Calculated properties

Mo (space group Im-3m, #229), [1-10] step on the (110) surface, unreconstructed, monatomic step, from vicinal (5 5 -2), terrace width 7.8 Å
functional: LDA on rescaled PBEsol geometries
remark: such dipoles came out smaller than the few measured ones
step dipole per period along the edge (positive values lower the work function): 0.401 D